Calculated properties

Compound	Symmetry	Functional	Result
Co3GaAl2	P4/mmm	r2SCAN	elastic stiffness constant C11 292 GPa; elastic stiffness constant C12 115 GPa; elastic stiffness constant C13 112 GPa; elastic stiffness constant C33 328 GPa; elastic stiffness constant C44 148 GPa; elastic stiffness constant C66 148 GPa
IrLa₂Pd	P2₁/m, #11	r2SCAN	elastic stiffness constant C46 3.3 GPa
Ag₂GeS₄Sr	I222, #23	r2SCAN	elastic stiffness constant C11 109 GPa; elastic stiffness constant C12 45.8 GPa; elastic stiffness constant C13 37.9 GPa; elastic stiffness constant C22 57.4 GPa; elastic stiffness constant C23 32.2 GPa; elastic stiffness constant C33 58.2 GPa
Cu₂Ga₅Ti₄	P2/m, #10	r2SCAN	elastic stiffness constant C11 233 GPa; elastic stiffness constant C12 82.4 GPa; elastic stiffness constant C13 73.2 GPa; elastic stiffness constant C22 167 GPa; elastic stiffness constant C23 84.5 GPa; elastic stiffness constant C33 225 GPa
CuPtRhS4	Imma	r2SCAN	elastic stiffness constant C11 178 GPa; elastic stiffness constant C12 77.8 GPa; elastic stiffness constant C13 83.6 GPa; elastic stiffness constant C22 194 GPa; elastic stiffness constant C23 84.0 GPa; elastic stiffness constant C33 181 GPa
CaMgPtSn	Cmc2₁, #36	r2SCAN	elastic stiffness constant C11 126 GPa; elastic stiffness constant C12 47.8 GPa; elastic stiffness constant C13 60.6 GPa; elastic stiffness constant C22 96.8 GPa; elastic stiffness constant C23 45.3 GPa; elastic stiffness constant C33 102 GPa
CGd₃I₃	P2₁/m, #11	r²SCAN+rVV10	elastic stiffness constant C44 23.5 GPa; elastic stiffness constant C55 22.7 GPa; elastic stiffness constant C66 29.0 GPa; elastic stiffness constant C15 -0.3 GPa; elastic stiffness constant C25 0.6 GPa; elastic stiffness constant C35 1.1 GPa
AgCoO₄Pd	Imma, #74	r²SCAN+U	elastic stiffness constant C11 220 GPa; elastic stiffness constant C12 127 GPa; elastic stiffness constant C13 133 GPa; elastic stiffness constant C22 301 GPa; elastic stiffness constant C23 174 GPa; elastic stiffness constant C33 227 GPa
BaEuNaO₉Si₃	P2₁2₁2₁, #19	r2SCAN	elastic stiffness constant C11 134 GPa; elastic stiffness constant C12 58.6 GPa; elastic stiffness constant C13 43.0 GPa; elastic stiffness constant C22 109 GPa; elastic stiffness constant C23 49.1 GPa; elastic stiffness constant C33 153 GPa
Na₄O₆SbSc	C2, #5	r2SCAN	elastic stiffness constant C46 -3.1 GPa
AgCuF₃	P2₁/c, #14	r2SCAN	elastic stiffness constant C46 2.1 GPa
Fe₅Ta₆W	Cmmm, #65	r2SCAN	elastic stiffness constant C44 84.5 GPa; elastic stiffness constant C55 81.8 GPa; elastic stiffness constant C66 94.7 GPa